When a neutral Cs atom interacting with a neutral Pt atom in vacuum (lowest-lying state found, unrestricted orbitals) is calculated with scalar-relativistic r2SCAN (remark: spin-contaminated, so the true ground state's may differ), the twice the total spin projection (2S_z) at 0.9 Å is 1.
We ran scalar-relativistic r2SCAN on a neutral Ga atom interacting with a neutral Rh atom in vacuum (lowest-lying state found, unrestricted orbitals) and found that its twice the total spin projection (2S_z) at 1.4 Å is 0.00, its twice the total spin projection (2S_z) at 1.5 Å is 0.00, its twice the total spin projection (2S_z) at 1.6 Å is 0.00, its twice the total spin projection (2S_z) at 1.8 Å is 0.00 and its twice the total spin projection (2S_z) at 2 Å is 0.00.
When a neutral Al atom interacting with a neutral Ar atom in vacuum (lowest-lying state found, unrestricted orbitals) is calculated with scalar-relativistic r2SCAN, the twice the total spin projection (2S_z) at 0.9 Å is 1, the twice the total spin projection (2S_z) at 1 Å is 1, the twice the total spin projection (2S_z) at 1.1 Å is 1, the twice the total spin projection (2S_z) at 1.2 Å is 1, the twice the total spin projection (2S_z) at 1.3 Å is 1 and the twice the total spin projection (2S_z) at 1.4 Å is 1.
We ran scalar-relativistic r2SCAN on a neutral K atom interacting with a neutral Ba atom in vacuum (lowest-lying state found, unrestricted orbitals) (remark: spin-contaminated, so the true ground state's may differ) and found that its twice the total spin projection (2S_z) at 0.3 Å is 1, its twice the total spin projection (2S_z) at 0.35 Å is 1, its twice the total spin projection (2S_z) at 2.2 Å is 1, its twice the total spin projection (2S_z) at 2.4 Å is 1, its twice the total spin projection (2S_z) at 2.6 Å is 1 and its twice the total spin projection (2S_z) at 2.8 Å is 1.
We ran scalar-relativistic r2SCAN on a neutral Zn atom interacting with a neutral Br atom in vacuum (lowest-lying state found, unrestricted orbitals) and found that its twice the total spin projection (2S_z) at 2 Å is 1 and its twice the total spin projection (2S_z) at 2.2 Å is 1.
We ran scalar-relativistic Hartree-Fock on a neutral Co atom interacting with a neutral Br atom in vacuum (lowest-lying state found, unrestricted orbitals) (remark: unlike r2SCAN's) and found that its twice the total spin projection (2S_z) at 0.4 Å is 4, its twice the total spin projection (2S_z) at 0.5 Å is 4, its twice the total spin projection (2S_z) at 1.6 Å is 4, its twice the total spin projection (2S_z) at 1.8 Å is 4 and its twice the total spin projection (2S_z) at 2 Å is 4.
We ran scalar-relativistic LDA on a neutral Pd atom interacting with a neutral I atom in vacuum (lowest-lying state found, unrestricted orbitals) (remark: unlike r2SCAN's) and found that its twice the total spin projection (2S_z) at 0.4 Å is 1.
When a neutral Ti atom interacting with a neutral Sn atom in vacuum (lowest-lying state found, unrestricted orbitals) is calculated with scalar-relativistic PBE0 (remark: unlike r2SCAN's), the twice the total spin projection (2S_z) at 2 Å is 2.
We ran scalar-relativistic CCSD(T) on a neutral In atom interacting with a neutral Sb atom in vacuum (lowest-lying state found, unrestricted orbitals) (remark: unlike r2SCAN's) and found that its twice the total spin projection (2S_z) at 2.2 Å is 0.00.
When a neutral Sn atom interacting with a neutral Ta atom in vacuum (lowest-lying state found, unrestricted orbitals) is calculated with scalar-relativistic Hartree-Fock (remark: unlike r2SCAN's), the twice the total spin projection (2S_z) at 0.6 Å is 3, the twice the total spin projection (2S_z) at 1.1 Å is 3, the twice the total spin projection (2S_z) at 1.8 Å is 3, the twice the total spin projection (2S_z) at 2 Å is 3, the twice the total spin projection (2S_z) at 2.2 Å is 3 and the twice the total spin projection (2S_z) at 2.4 Å is 5.
When a neutral Ge atom interacting with a neutral Xe atom in vacuum (lowest-lying state found, unrestricted orbitals) is calculated with scalar-relativistic LDA (remark: unlike r2SCAN's), the twice the total spin projection (2S_z) at 0.35 Å is 2, the twice the total spin projection (2S_z) at 0.4 Å is 2 and the twice the total spin projection (2S_z) at 0.45 Å is 2.
We ran scalar-relativistic Hartree-Fock on an isolated neutral Rh–Rh atom pair (lowest-lying state found, unrestricted orbitals) (remark: unlike r2SCAN's) and found that its twice the total spin projection (2S_z) at 1.1 Å is 4, its twice the total spin projection (2S_z) at 2 Å is 0.00 and its twice the total spin projection (2S_z) at 2.2 Å is 0.00.
When a neutral S atom interacting with a neutral Tc atom in vacuum (lowest-lying state found, unrestricted orbitals) is calculated with scalar-relativistic r2SCAN, the twice the total spin projection (2S_z) at 0.6 Å is 3, the twice the total spin projection (2S_z) at 0.7 Å is 1, the twice the total spin projection (2S_z) at 0.8 Å is 3, the twice the total spin projection (2S_z) at 0.9 Å is 3, the twice the total spin projection (2S_z) at 1 Å is 1 and the twice the total spin projection (2S_z) at 1.1 Å is 1.
When a neutral N atom interacting with a neutral Rh atom in vacuum (lowest-lying state found, unrestricted orbitals) is calculated with scalar-relativistic r2SCAN, the twice the total spin projection (2S_z) at 0.45 Å is 2, the twice the total spin projection (2S_z) at 0.5 Å is 2, the twice the total spin projection (2S_z) at 0.6 Å is 2, the twice the total spin projection (2S_z) at 0.7 Å is 0.00, the twice the total spin projection (2S_z) at 0.8 Å is 0.00 and the twice the total spin projection (2S_z) at 0.9 Å is 0.00.
When an isolated neutral Nb–Nb atom pair (lowest-lying state found, unrestricted orbitals) is calculated with scalar-relativistic LDA (remark: unlike r2SCAN's), the twice the total spin projection (2S_z) at 2 Å is 2.
When a neutral V atom interacting with a neutral Sb atom in vacuum (lowest-lying state found, unrestricted orbitals) is calculated with scalar-relativistic ωB97M-V (remark: unlike r2SCAN's), the twice the total spin projection (2S_z) at 1.4 Å is 2.
We ran scalar-relativistic r2SCAN on an isolated pair of neutral N and Xe atoms (lowest electronic state found, spin-unrestricted) and found that its twice the total spin projection (2S_z) at 1.8 Å is 1, its twice the total spin projection (2S_z) at 2 Å is 1, its twice the total spin projection (2S_z) at 2.2 Å is 3, its twice the total spin projection (2S_z) at 2.4 Å is 3, its twice the total spin projection (2S_z) at 2.6 Å is 3 and its twice the total spin projection (2S_z) at 2.8 Å is 3.
We ran scalar-relativistic MP2 on an isolated pair of neutral Ni and Pt atoms (lowest electronic state found, spin-unrestricted) (remark: less sure, as one determinant describes the pair poorly; unlike r2SCAN's) and found that its twice the total spin projection (2S_z) at 1.5 Å is 0.00 and its twice the total spin projection (2S_z) at 2 Å is 0.00.
When a neutral Ag atom interacting with a neutral Ir atom in vacuum (lowest-lying state found, unrestricted orbitals) is calculated with scalar-relativistic Hartree-Fock (remark: unlike r2SCAN's), the twice the total spin projection (2S_z) at 0.7 Å is 2, the twice the total spin projection (2S_z) at 1.2 Å is 4, the twice the total spin projection (2S_z) at 1.3 Å is 4 and the twice the total spin projection (2S_z) at 1.6 Å is 4.
We ran scalar-relativistic MP2 on a neutral As atom interacting with a neutral Ru atom in vacuum (lowest-lying state found, unrestricted orbitals) (remark: unlike r2SCAN's) and found that its twice the total spin projection (2S_z) at 0.8 Å is 1, its twice the total spin projection (2S_z) at 1 Å is 1 and its twice the total spin projection (2S_z) at 2 Å is 1.
We ran scalar-relativistic r2SCAN on a neutral Xe atom interacting with a neutral Bi atom in vacuum (lowest-lying state found, unrestricted orbitals) and found that its twice the total spin projection (2S_z) at 1.1 Å is 1, its twice the total spin projection (2S_z) at 1.2 Å is 1, its twice the total spin projection (2S_z) at 1.3 Å is 1, its twice the total spin projection (2S_z) at 1.4 Å is 1, its twice the total spin projection (2S_z) at 1.5 Å is 1 and its twice the total spin projection (2S_z) at 1.6 Å is 1.
We ran scalar-relativistic ωB97M-V on a neutral H atom interacting with a neutral La atom in vacuum (lowest-lying state found, unrestricted orbitals) (remark: unlike r2SCAN's) and found that its twice the total spin projection (2S_z) at 0.125 Å is 0.00, its twice the total spin projection (2S_z) at 1.4 Å is 0.00, its twice the total spin projection (2S_z) at 1.5 Å is 0.00 and its twice the total spin projection (2S_z) at 1.6 Å is 0.00.
We ran scalar-relativistic r2SCAN on a neutral Mg atom interacting with a neutral Cr atom in vacuum (lowest-lying state found, unrestricted orbitals) and found that its twice the total spin projection (2S_z) at 0.15 Å is 2, its twice the total spin projection (2S_z) at 0.2 Å is 2, its twice the total spin projection (2S_z) at 0.25 Å is 2, its twice the total spin projection (2S_z) at 0.3 Å is 2, its twice the total spin projection (2S_z) at 0.35 Å is 2 and its twice the total spin projection (2S_z) at 0.4 Å is 2.
We ran scalar-relativistic Hartree-Fock on a neutral Ti atom interacting with a neutral W atom in vacuum (lowest-lying state found, unrestricted orbitals) (remark: unlike r2SCAN's) and found that its twice the total spin projection (2S_z) at 1.3 Å is 2, its twice the total spin projection (2S_z) at 1.4 Å is 2 and its twice the total spin projection (2S_z) at 1.8 Å is 2.
We ran scalar-relativistic PBE0 on a neutral Hf atom interacting with a neutral Pb atom in vacuum (lowest-lying state found, unrestricted orbitals) (remark: unlike r2SCAN's) and found that its twice the total spin projection (2S_z) at 1.2 Å is 2 and its twice the total spin projection (2S_z) at 1.5 Å is 0.00.
We ran scalar-relativistic CCSD(T) on an isolated neutral Mn–Mn atom pair (lowest-lying state found, unrestricted orbitals) (remark: unlike r2SCAN's) and found that its twice the total spin projection (2S_z) at 2.2 Å is 0.00.
We ran scalar-relativistic LDA on a neutral Ag atom interacting with a neutral Te atom in vacuum (lowest-lying state found, unrestricted orbitals) (remark: unlike r2SCAN's) and found that its twice the total spin projection (2S_z) at 0.35 Å is 1.
When a neutral Sb atom interacting with a neutral Cs atom in vacuum (lowest-lying state found, unrestricted orbitals) is calculated with scalar-relativistic r2SCAN, the twice the total spin projection (2S_z) at 3 Å is 2.
When a neutral Cl atom interacting with a neutral Ar atom in vacuum (lowest-lying state found, unrestricted orbitals) is calculated with scalar-relativistic r2SCAN, the twice the total spin projection (2S_z) at 1 Å is 1, the twice the total spin projection (2S_z) at 1.1 Å is 1, the twice the total spin projection (2S_z) at 1.2 Å is 1, the twice the total spin projection (2S_z) at 1.3 Å is 1, the twice the total spin projection (2S_z) at 1.4 Å is 1 and the twice the total spin projection (2S_z) at 1.5 Å is 1.
When a neutral He atom interacting with a neutral Ar atom in vacuum (lowest-lying state found, unrestricted orbitals) is calculated with scalar-relativistic r2SCAN, the twice the total spin projection (2S_z) at 1.6 Å is 0.00, the twice the total spin projection (2S_z) at 1.8 Å is 0.00, the twice the total spin projection (2S_z) at 2 Å is 0.00, the twice the total spin projection (2S_z) at 2.2 Å is 0.00, the twice the total spin projection (2S_z) at 2.4 Å is 0.00 and the twice the total spin projection (2S_z) at 2.6 Å is 0.00.
When a neutral Al atom interacting with a neutral Ba atom in vacuum (lowest-lying state found, unrestricted orbitals) is calculated with scalar-relativistic r2SCAN, the twice the total spin projection (2S_z) at 2 Å is 1, the twice the total spin projection (2S_z) at 2.2 Å is 1, the twice the total spin projection (2S_z) at 2.4 Å is 3 and the twice the total spin projection (2S_z) at 2.6 Å is 3.
We ran scalar-relativistic Hartree-Fock on an isolated pair of neutral Ni and In atoms (lowest electronic state found, spin-unrestricted) (remark: unlike r2SCAN's) and found that its twice the total spin projection (2S_z) at 0.7 Å is 3, its twice the total spin projection (2S_z) at 1.2 Å is 3, its twice the total spin projection (2S_z) at 1.3 Å is 3, its twice the total spin projection (2S_z) at 1.5 Å is 3, its twice the total spin projection (2S_z) at 1.6 Å is 3 and its twice the total spin projection (2S_z) at 1.8 Å is 3.